Simulation summary

monoclinic Cd6 S3 Se1 Te2 in C2 | DFT-r2SCAN | harmonic mean of the directional hole effective masses 0.270 mₑ | highest Γ-point phonon frequency of the simulation cell 265.5 cm⁻¹ | ΔE_mix vs. I-4m2 Cd3Se2Te and I-4m2 Cd3S2Te 1.140 meV/atom
trigonal C3 Hf1 Si2 in P3m1 | MS0 | harmonic mean of the directional hole effective masses 0.510 mₑ
Cs2Li2SSe in P4mm | DFT-PBEsol | harmonic mean of the directional hole effective masses 1.049 mₑ | Hill shear modulus 14.09 GPa | aggregate Young's modulus Y (VRH) 34.78 GPa | C11 44.24 GPa | C12 10.79 GPa
Li2CaMgCl6 in R3 | EV93 | harmonic mean of the directional hole effective masses 1.471 mₑ